Simulation summary

We ran r2SCAN meta-GGA on the (010) surface plane of ordered Ga0.75Al0.25P0.25As0.75 [Cm] (4.0 Å film) and found that its ionisation energy is 5.68 eV.
When the (11-20) surface plane of Ga2CO [R3m] (8.2 Å film) is calculated with DFT (PBEsol), the ionisation energy is 5.04 eV.
We ran r2SCAN meta-GGA on the (010) surface plane of beta-RuP4 (13.2 Å film) and found that its ionisation energy is 5.33 eV.
When the (001) surface plane of CaI2 [Pnnm] (11.4 Å film) is calculated with DFT (PBEsol), the ionisation energy is 5.95 eV.
When a (11-20) film of LiInS2 (about 8 Å thick (on the ordered crystal's own axes), with Te for the outermost S) is calculated with PBE+D4, the ionisation energy is 5.79 eV.
We ran PBE+D3(BJ) on a sheet of MgPb3I8 [P2/m] (1 layer) and found that its ionisation energy is 6.19 eV.
We ran PBE+D3(BJ) on the (010) surface plane of ZnMg5O6 [Cmmm] (12.7 Å film) and found that its ionisation energy is 4.21 eV.
When the (100) surface plane of ordered Hf0.5Ti0.5O2 [I-4m2] (3.9 Å film) is calculated with HSE03, the ionisation energy is 8.16 eV.